First-principles data

Crystal  Symmetry  Functional  Lowest q = 0 optical phonon frequency ν$_{opt}$ (minus sign if imaginary) [cm⁻¹]
TaNbN$_{2}$  P-6m2  MACE-MPA-0 (machine-learned potential)  161.8